DFT results

PBEsol + Kubo-Greenwood predicts that Cu randomly substituted for Al in Al in Fm-3m (concentration of 5.8 per 100 host sites, no thermal vibrations, isotropic average) has a residual resistivity ρ0 of 3.5 μΩ-cm and a concentration-normalised residual resistivity of the defects of 0.61 μΩ cm per % of sites. r2SCAN + Kubo-Greenwood on PBEsol geometries predicts that Mo randomly substituted for Sc in Al3Sc in Pm-3m (c = 5.8/100 per lattice site, or 23% relative to Sc sites only, static ions, directional average) has a residual resistivity ρ0 of 83.6 μΩ-cm and a concentration-normalised residual resistivity of the defects of 14 μΩ cm per % of sites. r2SCAN + Kubo-Greenwood on PBEsol geometries gives amorphous solid Ti72Si18O10 (melt-and-quench structure, atoms held fixed) (remark: this method missed its lab check on glasses; a learned potential made the glass) a residual resistivity ρ0 of 205 μΩ-cm. r2SCAN + Kubo-Greenwood on PBEsol geometries gives Ni randomly substituted for Co in CoSi2 in Fm-3m (c = 25.1/100 per lattice site, or 75% relative to Co sites only, static ions, directional average) (remark: the extrapolation to zero broadening is over 20% unsure; functionals differ widely on it) a residual resistivity ρ0 of 4.1 μΩ-cm and a concentration-normalised residual resistivity of the defects of 0.16 μΩ cm per % of sites. PBEsol + Kubo-Greenwood predicts that randomly placed Ti atoms on Al sites in IrAl in Pm-3m (2.8 per 100 lattice sites, or 6% of the Al sites, atoms at rest, averaged over directions) (remark: the extrapolation to zero broadening is over 20% unsure; spin-orbit coupling, which is left out, would probably raise it) has a residual resistivity ρ0 of 44.5 μΩ-cm and a concentration-normalised residual resistivity of the defects of 16 μΩ cm per % of sites. r2SCAN + Kubo-Greenwood on PBEsol geometries gives carbon atoms inserted at random interstitial positions in Al3Zr in I4/mmm (D0_23 structure, 5.8 defects per 100 lattice sites, static lattice, orientationally averaged) (remark: not checked against measurements) a residual resistivity ρ0 of 44.0 μΩ-cm and a concentration-normalised residual resistivity of the defects of 7.6 μΩ cm per % of sites. PBEsol + Kubo-Greenwood gives randomly placed As atoms on Rh sites in Rh in Fm-3m (12.0 per 100 lattice sites, atoms at rest, averaged over directions) a residual resistivity ρ0 of 46.8 μΩ-cm and a concentration-normalised residual resistivity of the defects of 3.9 μΩ cm per % of sites. LDA + Kubo-Greenwood on PBEsol geometries predicts that amorphous solid Co65Ti35 (melt-quenched, FM initial guess, clamped nuclei, spin channels combined in parallel) (remark: the same calculation in PBEsol missed its lab check on glasses; spin mixing could raise it; a learned potential made the glass) has a residual resistivity ρ0 of 143 μΩ-cm. PBEsol + Kubo-Greenwood gives Rh randomly substituted for Ir in Ir in Fm-3m (concentration of 25.0 per 100 host sites, no thermal vibrations, isotropic average) (remark: spin-orbit coupling, which is left out, would probably raise it) a residual resistivity ρ0 of 3.1 μΩ-cm and a concentration-normalised residual resistivity of the defects of 0.12 μΩ cm per % of sites. PBEsol + Kubo-Greenwood predicts that amorphous solid Ru24Ta36C40 (melt-and-quench structure, atoms held fixed) (remark: the same calculation in r2SCAN missed its lab check on glasses; some light atoms bonded to each other; one sample is partly crystalline; a learned potential made the glass) has a residual resistivity ρ0 of 202 μΩ-cm. r2SCAN + Kubo-Greenwood on PBEsol geometries gives Ag randomly substituted for Ti in TiSi2 in Fddd (c = 11.9/100 per lattice site, or 36% relative to Ti sites only, static ions, directional average) a residual resistivity ρ0 of 169 μΩ-cm and a concentration-normalised residual resistivity of the defects of 14 μΩ cm per % of sites. PBEsol + Kubo-Greenwood gives disorder due to antisite defects in ScSi in Cmcm (S_LRO = 0.75, versus 1 for the ordered crystal and 0 for random site occupancy, static ions, orientational average) (remark: not checked against measurements; the lattice partly rebuilt itself on relaxing; a cell changed shape, which a film might not allow; not fully relaxed) a residual resistivity ρ0 of 193 μΩ-cm. r2SCAN + Kubo-Greenwood on PBEsol geometries gives amorphous solid W54Si36C10 (melt-and-quench structure, atoms held fixed) (remark: this method missed its lab check on glasses; a learned potential made the glass) a residual resistivity ρ0 of 206 μΩ-cm. PBEsol + Kubo-Greenwood predicts that Zr randomly substituted for Cu in Cu in Fm-3m (concentration of 12.0 per 100 host sites, no thermal vibrations, isotropic average) has a residual resistivity ρ0 of 113 μΩ-cm and a concentration-normalised residual resistivity of the defects of 9.4 μΩ cm per % of sites. r2SCAN + Kubo-Greenwood on PBEsol geometries gives random vacancies on the Al sublattice of PtAl2 in Fm-3m (c = 5.8/100 per lattice site, or 9% relative to Al sites only, static ions, directional average) (remark: over 15% unsure, as the sampled cells differ; spin-orbit coupling, which is left out, would probably raise it; the lattice partly rebuilt itself on relaxing; a cell changed shape, which a film might not allow) a residual resistivity ρ0 of 48.5 μΩ-cm and a concentration-normalised residual resistivity of the defects of 8.4 μΩ cm per % of sites. LDA + Kubo-Greenwood on PBEsol geometries gives Si randomly substituted for Zr in Zr2Si in I4/mcm (c = 6.2/100 per lattice site, or 9% relative to Zr sites only, static ions, directional average) a residual resistivity ρ0 of 118 μΩ-cm and a concentration-normalised residual resistivity of the defects of 19 μΩ cm per % of sites. LDA + Kubo-Greenwood on PBEsol geometries gives amorphous Ni60Al15N25 (melt-quenched, begun with parallel moments, atoms at rest, two spin channels in parallel) (remark: the same calculation in PBEsol missed its lab check on glasses; spin mixing could raise it; some light atoms bonded to each other; a learned potential made the glass) a residual resistivity ρ0 of 217 μΩ-cm. LDA + Kubo-Greenwood on PBEsol geometries predicts that Ga randomly substituted for W in W in Im-3m (concentration of 12.0 per 100 host sites, no thermal vibrations, isotropic average) (remark: spin-orbit coupling, which is left out, would probably raise it) has a residual resistivity ρ0 of 111 μΩ-cm and a concentration-normalised residual resistivity of the defects of 9.2 μΩ cm per % of sites. r2SCAN + Kubo-Greenwood on PBEsol geometries predicts that nitrogen atoms inserted at random interstitial positions in ZrSi2 in Cmcm (concentration of 5.9 per 100 host sites, no thermal vibrations, isotropic average) (remark: not checked against measurements; the interstitials may not be on their most stable site) has a residual resistivity ρ0 of 120 μΩ-cm and a concentration-normalised residual resistivity of the defects of 20 μΩ cm per % of sites. PBEsol + Kubo-Greenwood predicts that Cr randomly substituted for Mo in Mo in Im-3m (c = 6.0/100 per lattice site, FM starting guess, static ions, averaged over current directions, 1/ρ = 1/ρ_↑ + 1/ρ_↓) (remark: the extrapolation to zero broadening is over 20% unsure; spin mixing could raise it) has a residual resistivity ρ0 of 1.1 μΩ-cm and a concentration-normalised residual resistivity of the defects of 0.18 μΩ cm per % of sites. PBEsol + Kubo-Greenwood predicts that Ti randomly substituted for Al in NiAl in Pm-3m (c = 6.1/100 per lattice site, or 12% relative to Al sites only, static ions, directional average) has a residual resistivity ρ0 of 42.0 μΩ-cm and a concentration-normalised residual resistivity of the defects of 6.8 μΩ cm per % of sites. LDA + Kubo-Greenwood on PBEsol geometries predicts that randomly placed Al vacancies in Al3Ni in Pnma (6.2 per 100 lattice sites, or 8% of the Al sites, atoms at rest, averaged over directions) (remark: the lattice partly rebuilt itself on relaxing; a cell changed shape, which a film might not allow; not fully relaxed) has a residual resistivity ρ0 of 40.5 μΩ-cm and a concentration-normalised residual resistivity of the defects of 6.5 μΩ cm per % of sites. PBEsol + Kubo-Greenwood gives Re randomly substituted for Al in RuAl in Pm-3m (c = 11.8/100 per lattice site, or 24% relative to Al sites only, static ions, directional average) a residual resistivity ρ0 of 178 μΩ-cm and a concentration-normalised residual resistivity of the defects of 15 μΩ cm per % of sites. r2SCAN + Kubo-Greenwood on PBEsol geometries gives amorphous solid Ru65Ta35 (melt-and-quench structure, atoms held fixed) (remark: this method missed its lab check on glasses; a learned potential made the glass) a residual resistivity ρ0 of 139 μΩ-cm.